DFT results

Al₂CuAgO₄ (P-6m2, no. 187), N substitutional on O (next to 3 Al and 1 Cu), 1 in 16
functional: SevenNet-0 (machine-learned potential)
substitution energy: 4.4 eV

Ti3Si3N8 (P-6), Sb substituting for Ti, 1 in 6
functional: MACE-MPA-0 (machine-learned potential)
substitution energy: 4.7 eV

ZrHfSi₂O₈ (I-4m2, no. 119), Bi substitutional on Hf, 1 in 4
functional: SevenNet-0 (machine-learned potential)
substitution energy: 8.3 eV

B₂AlAsSb₂ (P3m1, no. 156), Sn substitutional on Sb (4-fold site), 1 in 8
functional: MACE-MPA-0 (machine-learned potential)
substitution energy: 0.4 eV

HfTi3N4 (R-3m), C substituting for N (next to 3 Hf and 3 Ti), 1 in 16
functional: SevenNet-0 (machine-learned potential)
substitution energy: 1.6 eV

Ru (Fm-3m, no. 225), substitutional Co, 1 in 27
functional: GGA-PBE
substitution energy: 0.3 eV

HfZr2S2Se4 (P3m1), Bi substituting for Se (site 3 of 4), 1 in 16
functional: PBE+D3(BJ)
substitution energy: 2.5 eV

Si₂GeN₄ (P1, no. 1), In substitutional on Ge (site 2 of 4), 1 in 4
functional: MACE-MPA-0 (machine-learned potential)
substitution energy: 2.4 eV

SiC (I-4m2, no. 119), In substitutional on Si, under +0.5% of biaxial strain in the (001) plane, 1 in 16
functional: SevenNet-0+D3(BJ) (machine-learned potential)
substitution energy: 3.5 eV

Hf₂N₂S (P6₃/mmc, no. 194), As substitutional on S, 1 in 6
functional: SevenNet-l3i5 (machine-learned potential)
substitution energy: 2.0 eV

BiSc₂SbSe₄Te₂ (P1, no. 1), P substitutional on Te (next to 2 Bi and 1 Sb), 1 in 6
functional: PBE+D3(BJ)
substitution energy: 0.7 eV

Zn₅MgO₆ (P3m1, no. 156), N substitutional on O (site 1 of 6), 1 in 24
functional: MACE-MPA-0 (machine-learned potential)
substitution energy: 5.3 eV

alpha-Pt₂Si, Au substitutional on Pt, 1 in 16
functional: GGA-PBEsol
substitution energy: 1.3 eV

Zn₃MgO₄ (Pm, no. 6), Ni substitutional on Zn (site 2 of 6), 1 in 12
functional: r²SCAN+rVV10
remark: doubtful: it includes the strain energy of another functional's geometry
substitution energy: 1.7 eV

MoTiSeTe₃ (P3m1, no. 156), Nb substitutional on Mo, 1 in 4
functional: rev-vdW-DF2
remark: doubtful
substitution energy: -0.4 eV

1T-TiS2 (P-3m1), Bi substituting for Ti, under +1% of biaxial strain in the (0001) plane, 1 in 9
functional: MACE-MPA-0 (machine-learned potential)
remark: doubtful: it includes the strain energy of another functional's geometry
substitution energy: 4.6 eV

ZrHfGe₂S₂ (P4mm, no. 99), Br substitutional on S (next to 4 Hf and 1 Zr), 1 in 8
functional: SCAN
remark: doubtful: it includes the strain energy of another functional's geometry
substitution energy: 1.8 eV

NbTaHf₂N₄ (P-6m2, no. 187), Na substitutional on Hf, 1 in 8
functional: SevenNet-l3i5 (machine-learned potential)
substitution energy: 2.2 eV

W3MoSi8 (P2/m), Hf substituting for W (site 1 of 2), 1 in 6
functional: MACE-MPA-0 (machine-learned potential)
substitution energy: 0.5 eV

SnGe₄Si (P3m1, no. 156), In substitutional on Sn, 1 in 4
functional: GGA-PBEsol
remark: doubtful
substitution energy: 0.2 eV

SnSi₅C₆ (R3, no. 146), B substitutional on C (site 4 of 4), 1 in 12
functional: GGA-PBE
substitution energy: 1.5 eV

SnGe (P63mc), Al substituting for Sn, 1 in 18
functional: DFT-LDA
remark: doubtful: it includes the strain energy of another functional's geometry
substitution energy: 0.0 eV

Zr₃O (P6₃22, no. 182), S substitutional on O, 1 in 6
functional: MACE-MPA-0 (machine-learned potential)
substitution energy: 3.3 eV

SiPCl (P1, no. 1), Br substitutional on Cl, 1 in 10
functional: PBE+D3(BJ)
substitution energy: 0.3 eV